First-principles data

We ran LDA on the (010) face of GaIn4Se2Te3 (R3m) (8.4 Å thick film) (remark: doubtful: it includes the strain energy of another functional's geometry) and found that its surface energy γ is 0.4 J/m^2.
When Cu4ZrS4 (I-42m) is calculated with PBEsol, the elastic Debye temperature θ_D is 349.6 K.
We ran HSE06 on a neutral interstitial carbon atom (C_i) in Ge4Ni5Pd3 (Pm) (24-atom host supercell, chemical potentials taken from the elemental phases) (remark: doubtful: it includes the strain energy of another functional's geometry) and found that its formation energy E_f is 2.3 eV.
When a neutral native zinc interstitial (Zn_i) in PdSr2Zn (R3m) (cell size N_atoms = 28) is calculated with r2SCAN, the largest host-atom relaxation distance is 0.046 Å.
When Ba2CuPt3 (R-3m) is calculated with SevenNet-0 (machine-learned potential), the C44 is 22.65 GPa, the Hill-averaged Poisson ratio is 0.365, the polycrystalline longitudinal sound velocity is 3.279 km/s, the polycrystalline shear wave velocity is 1.511 km/s and the elastic Debye temperature θ_D is 182.0 K.
When the (100) surface of SrCuSF (P4/nmm) (13.6 Å film) is calculated with HSE06, the CBM depth below vacuum is 1.8 eV.
When AlBi2GaO8 (Immm) is calculated with SCAN0 (remark: doubtful: it includes the strain energy of another functional's geometry), the formation energy referenced to the Cmmm phases of GaBiO4 and AlBiO4 is 1.234 meV/atom.
When AlIn6P7 (R3m) is calculated with r2SCAN, the cell length a is 4.132 Å and the lattice parameter c is 70.93 Å.
When cubic Sc2O3 (Ia-3) is calculated with r2SCAN, the cell length a is 9.836 Å. Experimentally, Sc2O3 (Ia-3) has a = 9.84 Å (cubic, X-ray diffraction).
We ran r2SCAN on a neutral O interstitial in KRhTe2 (R-3m) (28-atom cell, from the pure elements) and found that its formation energy E_f is -1.9 eV.
We ran r2SCAN on a neutral zirconium vacancy (V_Zr) in a sheet of SeTeZr (cell size N_atoms = 36) and found that its distance between the outermost atomic planes is 3.711 Å, its mean radial displacement of the defect's first coordination shell (positive outward) is -0.265 Å and its largest host-atom relaxation distance is 2.225 Å.
We ran r2SCAN on the (010) surface of Y3FeAg (P21/m) (7.6 Å film) and found that its mean distance to the closest neighbouring atom is 2.592 Å, its extent of the slab's atomic coordinates along the surface normal is 5.920 Å and its minimum interatomic distance is 2.224 Å.
When a sheet of BiSe4Te (P2/m) (layer count 2) is calculated with rVV10, the cleavage energy is 0.5 J/m^2.
When silicon-site aluminum (Al_Si) in Mg2N4SiSn (I-4) ((001)-oriented, in-plane biaxial strain of -1.5%, 1 of 4 sites doped) is calculated with HISS, the theoretical widest band gap in the vicinity of the Fermi level is 3.535 eV, the theoretical highest occupied to lowest unoccupied eigenvalue gap is 0.000 eV, the net μ_spin per cell is 1 Bohr magnetons and the largest on-site spin moment is 0.198 Bohr magnetons.
When the (100) surface of Ga2AlP2Sb (Imm2) (8.0 Å film) is calculated with LDA, the VBM depth below vacuum is 5.4 eV.
We ran BLYP on TiCrC (P-62m) and found that its density of electronic states g(E) within roughly 0.4 eV on either side of the Fermi level is 0.649 states/eV per atom, its spin polarization near the Fermi level is -29.59 % and its largest on-site spin moment is 1.035 Bohr magnetons.
We ran SevenNet-0 (machine-learned potential) on MoNb2W (F-43m) and found that its enthalpy of formation is -0.2 eV/atom.
We ran vdW-DF3-opt1 on Ag2MoPd9 (P4/mmm) and found that its density of electronic states g(E) within roughly 0.4 eV on either side of the Fermi level is 1.006 states/eV per atom.
When a neutral interstitial hydrogen atom (H_i) in Al4N5Sc (Cm) (50-atom host supercell, chemical potentials taken from the elemental phases) is calculated with PBEsol, the formation energy E_f is 1.8 eV.
We ran vdW-DF2 on Ga substituting for Hg (4-fold site) in HgS (Pmn21) (1 in 12) (remark: doubtful: it includes the strain energy of another functional's geometry) and found that its energy of substitution is -1.2 eV.
When a neutral native sulfur interstitial (S_i) in FeSSe (P21/c) (24-atom host supercell, chemical potentials taken from the elemental phases) is calculated with LDA (remark: doubtful: it includes the strain energy of another functional's geometry), the formation energy E_f is 3.6 eV.
We ran PBEsol on BiIn3Te (P21/m) and found that its B_0 is 23 GPa.
We ran PBEsol on the (110) face of BeSb2Sn (I-42d) (10.7 Å thick film) and found that its surface energy γ is 0.7 J/m^2.
When sulfur-site bromine (Br_S) in BCuSSe (Cc) (sublattice concentration 1/10) is calculated with r2SCAN+rVV10, the theoretical widest band gap in the vicinity of the Fermi level is 0.808 eV and the theoretical highest occupied to lowest unoccupied eigenvalue gap is 0.445 eV.